Calculated properties

Compound, Symmetry, Case, Functional, Remark, Formation enthalpy [eV]
strontium calcium tin telluride SrCaSn2Te4, P2/m, "Va_Te[0] center (next to 2 Ca, 3 Sn and 1 Sr), 32-atom supercell, referenced to the pure elements", DFT-PBEsol, -, 2.8
Hf6RuAl2, P-62m, "neutral Hf vacancy (13-fold site), 27-atom cell, from the pure elements", PET-OMAD-S (machine-learned potential), -, 2.8
Sr2ZnGa4Ge3, P-4m2, "neutral Zn-on-Ge antisite (5-fold site), 30-atom cell, from the pure elements", DFT (r2SCAN), doubtful, -0.1
Ni-Au-Zn compound NiAuZn6, P4/mmm, "Va_Au[0] center, 32-atom supercell, referenced to the pure elements", DFT-PBEsol, -, 0.9
cadmium zinc selenide CdZn6Se7, R3m, "O_i[0] center, 42-atom supercell, referenced to the pure elements", DFT-PBEsol, -, 0.0
BaCaZnS3, Cmcm, "neutral S vacancy (5-fold site), 36-atom cell, from the pure elements", rMS-RPBEl, doubtful: it includes the strain energy of another functional's geometry, 3.0
Ag5Al, Pmmn, "neutral Ag vacancy (site 2 of 3), 24-atom cell, Al-rich", DFT-PBEsol, -, 0.8
Mg2Au4Sn, C2/m, "neutral Mg-on-Sn antisite, 42-atom cell, from the pure elements", SevenNet-l3i5 (machine-learned potential), -, -1.1
SnSi4Ge5, Imm2, "Sn_Ge[0] center (site 5 of 5), 30-atom supercell, referenced to the pure elements", DFT-PBEsol, -, 0.3
YFeIn5, P4/mmm, "neutral Y-on-In antisite (12-fold site), 28-atom cell, from the pure elements", DFT-PBEsol, -, 0.4
Hf2Zr2C3O, R-3m, "Va_Hf[0] center, 32-atom supercell, referenced to the pure elements", SevenNet-l3i5 (machine-learned potential), -, 6.8
Hf6BGe2, P31m, "Va_Hf[0] center (14-fold site), 27-atom supercell, referenced to the pure elements", DFT-PBEsol, -, 3.9
GaAl2N2As, P3m1, "N_As[0] center (site 2 of 2), 48-atom supercell, referenced to the pure elements", BEEF-vdW, doubtful: it includes the strain energy of another functional's geometry, -2.2
vanadium cadmium bromide V2CdBr6, -, "neutral vanadium on the Br site (next to 3 V) in a sheet, 27-atom supercell, referenced to the pure elements", MACE-MPA-0 (machine-learned potential), not the ground state, 5.2
Fe2Te3Se, Pm, "Se_Te[0] center (site 2 of 3), 24-atom supercell, referenced to the pure elements", r²SCAN+rVV10, -, -0.3
Ti-Ta compound TiTa3, P4/mmm, "Va_Ta[0] center (next to 8 Ta), 32-atom cell, Ti-rich growth conditions", r²SCAN+SOC, doubtful: it includes the strain energy of another functional's geometry, 2.7
PdAu2Sn2, C2/c, "neutral Pd interstitial, 30-atom cell, from the pure elements", DFT-PBEsol, -, 0.4
Ta-Mo compound Ta2Mo3, R-3m, "Ta_Mo[0] center (next to 4 Mo and 4 Ta), 35-atom cell, Ta-rich growth conditions", DFT (r2SCAN), -, -0.3
monoclinic NaOH, P21/m, "neutral O vacancy, 24-atom cell, from the pure elements", WC, doubtful: it includes the strain energy of another functional's geometry, 3.6
zirconium tungsten germanide ZrWGe, Pnma, "He_i[0] center, 24-atom supercell, referenced to the pure elements", r²SCAN+rVV10, doubtful: it includes the strain energy of another functional's geometry, 4.2
Ti-W-Mo-Al compound TiWMoAl, F-43m, "Ti_Al[0] center, 32-atom supercell, referenced to the pure elements", DFT (r2SCAN), -, -0.4
Hf4SnGe, P4/mcc, "neutral Hf vacancy, 24-atom cell, from the pure elements", DFT-PBEsol, -, 3.7
Y8PtGe3Te4, R-3m, "Va_Te[0] center (site 2 of 2), 32-atom supercell, referenced to the pure elements", DFT (r2SCAN), -, 4.2
rubidium magnesium antimonide RbMg4Sb3, R-3m, "Va_Mg[0] center (3-fold site), 32-atom supercell, referenced to the pure elements", DFT (r2SCAN), -, 2.6
yttrium scandium aluminum nitride YSc3Al2N6, P2/m, "Va_Sc[0] center (site 2 of 2), 24-atom supercell, referenced to the pure elements", hybrid DFT (HSE06), doubtful: it includes the strain energy of another functional's geometry, 9.7
Ti2ZnO, P21/m, "neutral Zn vacancy, 32-atom cell, from the pure elements", PET-OMAD-S (machine-learned potential), -, 1.8
TaNb3AsP3, Cm, "As_Nb[0] center (site 1 of 6), 32-atom supercell, referenced to the pure elements", hybrid DFT (HSE06), doubtful: it includes the strain energy of another functional's geometry, 5.1
NbWMo2, P4/mmm, "neutral Mo-on-Nb antisite, 32-atom cell, from the pure elements", DFT (r2SCAN), -, 0.3
mercury zinc sulfide HgZn2S3, R3, "Va_Zn[0] center (site 2 of 2), 24-atom supercell, referenced to the pure elements", MS1, doubtful: it includes the strain energy of another functional's geometry, 3.7
cesium tantalum bromide Cs2TaBr6, Fm-3m, "Ta_i[0] center, 36-atom supercell, referenced to the pure elements", r²SCAN+SOC, -, 2.9
titanium bismuth aluminum oxide TiBiAl2O6, R3, "Va_O[0] center (site 2 of 2), 40-atom supercell, referenced to the pure elements", r²SCAN+D3(BJ), doubtful: it includes the strain energy of another functional's geometry, 5.1
NbWSi3C5, P3m1, "Va_C[0] center (site 4 of 5), 40-atom supercell, referenced to the pure elements", DFT-PBEsol, -, 0.0